First-principles data

| compound | symmetry | system | method | remark | CBM effective mass [m0] | observed |
|---|---|---|---|---|---|---|
| In3GaTeSe3 | Pm | -2.25% biaxial strain in the (001) plane, other dimensions held | PBEsol+D3 | - | 0.10 | - |
| In4TeSeS2 | - | ultrathin sheet, uniaxially strained in-plane by +1%, normal to a shortest lattice vector | r2SCAN | - | 0.22 | - |
| Pb4S3Se | Imm2 | - | LDA | doubtful | 0.14 | - |
| Ga3SeS2 | C2/m | +0.8% equibiaxial strain in (010) | PBE+D3(BJ) | - | 0.17 | - |
| CaPbTi2O6 | I-42m | - | SCAN | doubtful | 0.89 | - |
| thortveitite-type Sc2Si2O7 | - | - | PBEsol | - | 1.96 | - |
| ScPb2NbO6 | Pmm2 | uniaxial [010] strain of -0.8% | r2SCAN | doubtful | 0.96 | - |
| Cs2PbSnBr5Cl | Amm2 | - | PBE+D3 | - | 0.16 | - |
| Ga2AlN3 | Cm | -1.5% equibiaxial strain in (100) | PBE | - | 0.21 | - |
| Zn6S5Se | P3m1 | -1% equibiaxial strain in (0001) | PBE | - | 0.17 | - |
| K2AgTaS4 | Fddd | - | r2SCAN | doubtful | 1.57 | - |
| ordered AlP0.5As0.5 | Ima2 | - | r2SCAN | - | 0.30 | - |
| Ba2ZrHfO6 | P4/mmm | - | r2SCAN | - | 0.52 | - |
| SnMgSeTe | P3m1 | - | r2SCAN | - | 0.16 | - |
| CsRbHfI6 | F-43m | - | PBE | doubtful | 1.20 | - |
| Cu4NBr | P-43m | - | PBE+U | - | 0.37 | - |
| rhombohedral BaTiO3 | - | - | PBEsol | - | 1.02 | BaTiO3 (phase not stated): electron mass = 10 m_e (smallest effective mass, slightly oxygen-deficient) |
| Sr2SnTiO6 | P4/mmm | - | PBE | doubtful | 0.68 | - |
| Ba4Zn2AsPBi2 | Cm | +1.5% biaxial strain in the (001) plane | PBE+D3(BJ) | - | 0.62 | - |
| Cd2As3I | C2/c | (001)-plane biaxial strain: +4.5%, cell clamped out of plane | PBEsol | doubtful | 0.28 | - |
| Cu2GaAlSe4 | I-4 | uniaxial [001] strain of -1.5% | rSCAN | - | 0.11 | - |
| Bi2FeAlO6 | Pmm2 | +2% equibiaxial strain in (001) | rev-vdW-DF2 | not the ground state; doubtful | 2.28 | - |
| rock-salt CsBr | Fm-3m | - | LDA | - | 0.34 | - |
| LuGaAl2S6 | R3 | - | r2SCAN+rVV10 | doubtful | 0.34 | - |
| ordered Mg0.25Zn0.75O | P3m1 | -3.6% equibiaxial strain in (0001) | RPBE | doubtful: the differences between the cells may be largely numerical noise or rounding | 0.25 | - |
| AgCuCl2 | R3m | - | AM05 | - | 0.21 | - |
| ZnInPS | R3m | - | PBEsol | - | 0.11 | - |
| SrPbTi2O6 | P4/mmm | -1% biaxial strain in the (001) plane | r2SCAN+rVV10 | doubtful | 0.65 | - |
| Cd2SSe | P3m1 | - | LDA | - | 0.06 | - |
| Sr2TiZrO6 | P4/mmm | lattice fixed to that of Sr2HfZrO6 | PBEsol | doubtful | 0.69 | - |
| CdZrCSe | P3m1 | - | vdW-DF | doubtful | 2.70 | - |
| AlB3N4 | Pm | - | PBEsol | - | 0.63 | - |